{"compound": "FeIr3", "space_group": "Pmmn", "system": "193Ir Mössbauer spectrum", "method": "r2SCAN meta-GGA", "average isomer shift relative to Ir metal [mm/s]": 0.30}
{"compound": "Sc3Pt2AuIn3", "space_group": "P-62m", "method": "r2SCAN meta-GGA", "5s-projected electron count per In site in the occupied bands": 1.2, "centroid of the occupied In 5s PDOS (E_F = 0) [eV]": -6.12, "5p-projected electron count per In site in the occupied bands": 2.5, "centroid of the occupied In 5p PDOS (E_F = 0) [eV]": -2.94}
{"compound": "ScTi2ZnC", "space_group": "P4/mmm", "method": "r2SCAN meta-GGA", "unscreened Drude plasma frequency ħω_p [eV]": 2.91, "smallest principal Drude plasma energy ħω_p [eV]": 2.61, "position of the lowest plasmon resonance [eV]": 15.27, "α_s (opaque sample) [%]": 51, "visible light transmission (VLT) through a 10 nm film [%]": 23, "hyperbolic bandwidth [eV]": 0.00}
{"compound": "C16H12N2S4", "space_group": "P-1", "method": "r2SCAN+rVV10", "effective mass of holes at an angle of 11° to [110] [m_0]": 0.89, "hole effective mass at 25 degrees from the crystallographic a direction [m_0]": 5.6, "hole effective mass m_h* at 15° from the (001) normal [m_0]": 8.5}